{"formula": "PtCu3", "sg": "Pm-3m, #221", "case": "after r2SCAN structural relaxation", "xc": "r2SCAN + SOC", "ballistic conductance per area (across the (001) plane) [×10¹⁵ S/m²]": 0.798, "ballistic conductance per area (across the (110) plane) [×10¹⁵ S/m²]": 0.859, "ballistic conductance per area (across the (111) plane) [×10¹⁵ S/m²]": 0.874}
{"formula": "MgOs3B4", "sg": "Cmcm", "case": "r2SCAN structure, axes a < c < b", "xc": "DFT (r2SCAN)", "ballistic conductance per area (across the (001) plane) [×10¹⁵ S/m²]": 0.575, "ballistic conductance per area (across the (100) plane) [×10¹⁵ S/m²]": 0.444, "ballistic conductance per area (across the (010) plane) [×10¹⁵ S/m²]": 0.198, "ballistic conductance per area (across the (110) plane) [×10¹⁵ S/m²]": 0.431, "ballistic conductance per area (across the (101) plane) [×10¹⁵ S/m²]": 0.458, "ballistic conductance per area (across the (011) plane) [×10¹⁵ S/m²]": 0.480}